Calculated properties

| formula | space group | case | functional | remark | result |
|---|---|---|---|---|---|
| MgNbIrNi | F4̄3m | Co_{Ir}, 1 in 8 | r²SCAN | - | density of states within about 0.4 eV of the Fermi level 0.823 states/eV per atom |
| HfTiGe | P31m | neutral V_{Ge} (next to 3 Hf and 6 Ti), 27-atom cell | GGA-PBEsol | - | density of states within about 0.4 eV of the Fermi level 0.749 states/eV per atom |
| TiPtNiZn | I-4m2 | neutral Pt vacancy, 32-atom cell | HSE | doubtful: the average over energy may be far from the value at the Fermi level itself, and can even change the other way | density of states within about 0.4 eV of the Fermi level 0.295 states/eV per atom |
| V₄W₅ | I4/mmm | Ti_{V}, 12.5% Ti | GGA-PBEsol | - | density of states within about 0.4 eV of the Fermi level 0.836 states/eV per atom |
| La₆PtZn₅ | C2/m | neutral V_{Zn} (next to 8 La, 2 Pt and 4 Zn), 36-atom cell | AM05 | - | density of states within about 0.4 eV of the Fermi level 0.912 states/eV per atom |
| PdAsS | P2₁3 | - | LDA | - | density of states within about 0.4 eV of the Fermi level 0.444 states/eV per atom |
| AuAl | P6̄m2 | In_{Al}, 5.56% In | HSE12s | - | density of states within about 0.4 eV of the Fermi level 0.265 states/eV per atom |
| Hf₃ZrTaS₆Se₄ | Cm | - | rev-vdW-DF2 | - | density of states within about 0.4 eV of the Fermi level 0.262 states/eV per atom; energy of mixing from Hf3Zr2S6Se4 and Hf3Ta2S6Se4 in the Cm structure 5.859 meV/atom |
| In₅Ga₂Te₅Se₂ | P1 | neutral V_{In} (site 2 of 5), 42-atom cell | LDA | - | density of states within about 0.4 eV of the Fermi level 0.367 states/eV per atom |
| Ti₂Zr₂MoC₅ | R3m | neutral V_{C} (site 3 of 5), 40-atom cell | SG4 | - | density of states within about 0.4 eV of the Fermi level 0.293 states/eV per atom |
| La₂IrPt₃Ga₄ | C222 | - | LDA | - | density of states within about 0.4 eV of the Fermi level 0.580 states/eV per atom |
| YbRh2Si2 | I4/mmm | Pd substituting for Rh, 1 in 10 | HSE | - | density of states within about 0.4 eV of the Fermi level 0.305 states/eV per atom |